First-principles data

formula	theory	result
TiPdGe/Si (111) stack	r²SCAN	interfacial energy 0.30 J/m2
CdP2 (100)/cubic ZrO2 (110)	r2SCAN+rVV10 with HSE06 band edges	ΔEv (CdP2 relative to ZrO2) 2.40 eV; ΔEc (CdP2 relative to ZrO2) -0.48 eV